Computed values

A manganese substitutional on ruthenium in YRu2Ga2B [P4/mmm] (substituted fraction x = 1/8) was studied in r2SCAN+rVV10, where its electronic density of states near the Fermi level (within about 0.4 eV) equals 0.406 states/eV per atom.
Ti5Ni7 [P-3m1] was studied in HSE03, where its electronic density of states near the Fermi level (within about 0.4 eV) equals 0.912 states/eV per atom.
A neutral tantalum antisite on the aluminum site in TaIrAl [P-62m] (27-atom supercell) was studied in GGA-PBEsol, where its electronic density of states near the Fermi level (within about 0.4 eV) equals 0.496 states/eV per atom.
A lead substitutional on aluminum in HfPdAgAl [F-43m] (substituted fraction x = 1/8) was studied in HSEsol, where its electronic density of states near the Fermi level (within about 0.4 eV) equals 0.276 states/eV per atom.
Within r²SCAN, a neutral Ge-on-Au antisite (next to 11 Au and 1 Ge) in Au8Ge [I4/mmm] (27-atom cell) is found to have an electronic density of states near the Fermi level (within about 0.4 eV) of 0.319 states/eV per atom.
A gold substitutional on silver in K3Ag2F7 [Ccce] (substituted fraction x = 1/4) was studied in r²SCAN (remark: doubtful: the average over energy may be far from the value at the Fermi level itself, and can even change the other way), where its electronic density of states near the Fermi level (within about 0.4 eV) equals 0.231 states/eV per atom.
La substituting for Sr in Sr2IrPt3Ge4 [C222] (1 in 6) was studied in HSE, where its electronic density of states near the Fermi level (within about 0.4 eV) equals 0.324 states/eV per atom.
Within LDA, a silicon substitutional on aluminum in Ag7Al [Fm-3m] (substituted fraction x = 1/4) is found to have an electronic density of states near the Fermi level (within about 0.4 eV) of 0.260 states/eV per atom.
Si2GeC2 [Cm] was studied in LDA, where its electronic density of states near the Fermi level (within about 0.4 eV) equals 0.088 states/eV per atom and its E_mix (ref. Ge3C2 and Si3C2, both Imm2) equals -42.16 meV atom⁻¹.
Within HSE, AlNbCN [P3m1] is found to have an electronic density of states near the Fermi level (within about 0.4 eV) of 0.131 states/eV per atom.
Within GGA-PBEsol, the (11-20) surface of HfPo [P63/mmc] (9.3 Å film) is found to have an electronic density of states near the Fermi level (within about 0.4 eV) of 0.627 states/eV per atom.
A neutral Pd-on-Mg antisite in MgY3Pd4 [P4/mmm] (32-atom cell) was studied in r²SCAN, where its electronic density of states near the Fermi level (within about 0.4 eV) equals 0.485 states/eV per atom.
ZrRh3Zn2 [P-3m1] was studied in r²SCAN, where its electronic density of states near the Fermi level (within about 0.4 eV) equals 0.352 states/eV per atom.
Within GGA-PBEsol, Al substituting for Sn (site 3 of 3) in Bi2Sn3As6 [Cm] (1 in 9) (remark: doubtful) is found to have an electronic density of states near the Fermi level (within about 0.4 eV) of 0.304 states/eV per atom.
Within LAK, C substituting for N (site 1 of 4) in Hf5Zr3N8 [P2/m] (12.5% C) is found to have an electronic density of states near the Fermi level (within about 0.4 eV) of 0.262 states/eV per atom.
Ti8N3O [C2/m] was studied in r²SCAN, where its electronic density of states near the Fermi level (within about 0.4 eV) equals 0.683 states/eV per atom.